Computed values

When Mn(Fe) in BaC2Fe2 (I4/mmm, No. 139) (1 out of 10) is calculated with DFT-LDA, the density of states within about 0.4 eV of the Fermi level is 0.761 states/eV per atom.
When Ga(Sn) (site 2 of 2) in GeMgO6Sn2 (R3, No. 146) (1 out of 8) is calculated with PBEsol+SOC, the net spin moment of the cell is 0.999 μB, the largest spin moment on one atom is 0.279 μB and the largest orbital moment on one atom, in size is 0.000 μB.
We ran HSE12 on SrMo8C9 (Cc) (middle pair) (remark: doubtful: it includes the strain energy of another functional's geometry) and found that its interaction energy of the pair (negative for attraction) is -0.763 eV.
When the (100) facet of GeLaTa (P4/nmm, No. 129) (8.1 Å thick layer) is calculated with HSEsol, the theoretical band gap is 0.00 eV.
When the (100) surface of MoRh2 (Pnma) (9.4 Å film) is calculated with PET-OMat-S (machine-learned potential), the surface energy is 2.52 J/m2.
We ran HSE06 hybrid DFT on CdHgSSe2Zn (P1, No. 1) and found that its lattice constant a is 13.83 Å, its lattice constant b is 4.177 Å, its lattice constant c is 5.940 Å, its density is 6.080 g/cm³, its mean distance to the nearest neighbour is 2.463 Å and its mean distance from Zn to its 4 nearest neighbours is 2.452 Å.
We ran SG4 on Hf3N7Nb2Zr2 (R3m, No. 160) (remark: doubtful: it includes the strain energy of another functional's geometry) and found that its formation energy is -1.69 eV/atom.
When Mo3S4Se4W (Cm, No. 8) is calculated with rVV10, the energy of mixing from Mo3WS8 and Mo3WSe8 in the Imm2 structure is -0.226 meV/atom.
We ran DFT (PBEsol) on Fe2Ir5Ni2 (C2/m, No. 12) (remark: not the ground state) and found that its bulk modulus is 283 GPa.
We ran HSE06 hybrid DFT on Ag(Pt) (site 1 of 3) in Ba2Ga3Pt4Sb (C222, No. 21) (1 out of 12) and found that its substitution energy is 1.24 eV.
We ran DFT (PBEsol) on the (100) surface of TbAu2Si2 (I4/mmm) (4.2 Å film) and found that its surface energy is 1.24 J/m2.
We ran DFT (PBEsol) on OSc3 (R-3c, No. 167) and found that its volume is 17.2 Å³/atom.
We ran rev-vdW-DF2 on V(Ru)^0 (next to 4 Al, 2 Nb and 2 Ti) in Al3Nb2Ru6Ti (I4/mmm, No. 139) (24-atom supercell, elemental reference states) (remark: doubtful: it includes the strain energy of another functional's geometry) and found that its formation energy is 2.24 eV.
When Al2As3Ga4P3 (P-4m2, No. 115) is calculated with DFT (PBEsol), the elastic constant C13 is 56.33 GPa, the elastic constant C33 is 120.1 GPa, the elastic constant C44 is 58.17 GPa, the Poisson's ratio (Hill average) is 0.253 and the Vickers hardness (empirical estimate) is 6.928 GPa.
When F substituting for O in BaSr3Sb2O (I4mm) (1 in 5) is calculated with r2SCAN+D3(BJ), the substitution energy is 0.34 eV.
When Sc3AuIn2 (P4/mmm) is calculated with r2SCAN+SOC, the density of states within about 0.4 eV of the Fermi level is 0.794 states/eV per atom.
When BrF2NaSn (P2_1/m, No. 11) is calculated with PET-MAD-S 1.6 (machine-learned potential), the volume is 20.7 Å³/atom.
We ran r2SCAN meta-GGA on AlO9Sr3Ti2 (P-3m1, No. 164) and found that its density of states within about 0.4 eV of the Fermi level is 0.371 states/eV per atom.
When a neutral Fr interstitial in FrAgS (Cmcm) (24-atom cell) is calculated with DFT (PBEsol), the largest shift of a host atom is 0.765 Å.
When Ni(Zn)^0 in NiRhZn2 (P4/mmm, No. 123) (32-atom simulation cell) is calculated with r2SCAN meta-GGA, the density of states within about 0.4 eV of the Fermi level is 0.449 states/eV per atom, the spin polarisation near the Fermi level is -24.00 %, the net spin moment of the cell is 2.27 μB and the largest spin moment on one atom is 0.971 μB.
When Hg3SSe3Te2Zn3 (Cm, No. 8) is calculated with HSE06 hybrid DFT, the energy of mixing from Hg3Zn3Se4Te2 and Hg3Zn3S4Te2 in the Cm structure is -3.290 meV/atom.
When Al5BaInSr4 (P-6m2, No. 187) is calculated with HISS, the density of states within about 0.4 eV of the Fermi level is 0.493 states/eV per atom.
When CdPb3S5Sn (Cm, No. 8) is calculated with ωB97X, the theoretical widest gap near the Fermi level is 4.734 eV and the theoretical gap between filled and empty levels is 4.734 eV.
We ran HISS on HfTi3C2N2 (C2/m) and found that its theoretical band gap is 0.00 eV.